DFT results

hexagonal Sc₃Ir₃Ge₂B (P6̄2m, hexagonal) by DFT (r2SCAN) → wavelength (dip in reflectance) 440 nm, reflectance (dip in reflectance) 39 %
NiV2S4 (Fd-3m) by DFT (r2SCAN) → wavelength (dip in reflectance) 520 nm, reflectance (dip in reflectance) 31 %
tetragonal BaAuInSn₂ (I4mm, tetragonal) by DFT (r2SCAN) → wavelength (dip in reflectance) 480 nm, reflectance (dip in reflectance) 53 %
orthorhombic SrCaSi₂ (Pmc2₁, orthorhombic) by DFT (r2SCAN) → wavelength (dip in reflectance) 480 nm, reflectance (dip in reflectance) 33 %
rhombohedral Ba₂ScTaSe₆ (R3̄m, rhombohedral) by r2SCAN+rVV10 → wavelength (dip in reflectance) 470 nm, reflectance (dip in reflectance) 23 %
Na2Ca2Ta3O10 (I4/mmm) by DFT (r2SCAN) → wavelength (dip in reflectance) 640 nm, reflectance (dip in reflectance) 4 %
orthorhombic Sc₃Cu₆Ga₅ (Immm, orthorhombic) by DFT (r2SCAN) → wavelength (dip in reflectance) 390 nm, reflectance (dip in reflectance) 43 %
monoclinic Ti₂IrTe₆ (C2/m, monoclinic) by r2SCAN+rVV10 → wavelength (dip in reflectance) 540 nm, reflectance (dip in reflectance) 38 %
CaAg4ZnGa2 (R-3m) by DFT (r2SCAN) → wavelength (dip in reflectance) 440 nm, reflectance (dip in reflectance) 59 %
trigonal NiCo₂Te₆ (P3̄1m, trigonal) by r2SCAN+rVV10 → wavelength (dip in reflectance) 670 nm, reflectance (dip in reflectance) 53 %
Ba3In2Sn9 (Immm) by DFT (r2SCAN) → wavelength (dip in reflectance) 460 nm, reflectance (dip in reflectance) 60 %
tetragonal ZrZnGe₂ (P4/nmm, tetragonal) by DFT (r2SCAN) → wavelength (dip in reflectance) 430 nm, reflectance (dip in reflectance) 51 %